{"formula": "LaTaN3(100) surface", "sg": "P21/c", "xc": "DFT-r2SCAN", "remark": "may be polar", "γ_surf [J/m²]": 1.22}